## D022 Al3Ti
PBEsol results
atomic volume: 15.6 Å³/atom

## Fe2NiSi (space group F-43m)
SevenNet-l3i5 (machine-learned potential) results
atomic volume: 11.0 Å³/atom